Calculated properties

Calculations on Si at the Σ3 (112)[1-10] coherent twin boundary in bcc W (1.36 solute atoms per nm²) with DFT-r2SCAN (remark: this method missed its lab check) yield a segregation energy at the most favorable segregation site, referenced to the lowest-energy bulk W site (negative means segregation is favorable) of -0.41 eV.